Calculated properties

| Formula | Space group | Method | Formation energy per atom [eV/atom] |
|---|---|---|---|
| orthorhombic Ba2Ni2CuN2 | Cmce | DFT (r2SCAN) | -0.46 |
| cubic Ti4Cd2N | Fd-3m | DFT (r2SCAN) | -0.41 |